Crystal	Space group	System	Method	Result
cubic KTaO₃	-	ε_biax = -1% in the (110) plane	MACE-MPA-0 (machine-learned potential)	energy relative to the unstrained cell 2.947 meV/atom; mean in-plane stress, positive in tension -3.663 GPa
Zn₄AlGaO₇	P6₃/mmc	ε_biax = -1.5% in the (0001) plane	r²SCAN	volume 10.8 Å³ per atom
Mo3Au	Pm-3n	-	GGA-PBEsol	volume 15.6 Å³ per atom
Lu₂O₂Cl₅	Cmmm	-	MACE-MPA-0 (machine-learned potential)	volume 26.1 Å³ per atom
MoAs	Cmcm	lattice parameters set to NbAs values	SevenNet-0 (machine-learned potential)	shear modulus (Hill average) 27.41 GPa; Young's modulus (Hill average) 75.14 GPa; Poisson's ratio (Hill average) 0.371; longitudinal speed of sound in a polycrystal 4.071 km/s; transverse speed of sound in a polycrystal 1.846 km/s; elastic Debye temperature 238.1 K
SrLaFe₂O₅	P4/mmm	-	PET-OMat-S (machine-learned potential)	elastic constant C44 40.34 GPa; Poisson's ratio (Hill average) 0.310; longitudinal speed of sound in a polycrystal 5.653 km/s; transverse speed of sound in a polycrystal 2.965 km/s; elastic Debye temperature 413.2 K
Sn₃Br₄I₂	P-3m1	ε_biax = -2% in the (0001) plane	r²SCAN	hole mass (harmonic mean over directions) 1.272 m_e
LuNi₄Ga₂Al	R-3m	ε_biax = -0.5% in the (10-10) plane	GGA-PBEsol	volume 13.4 Å³ per atom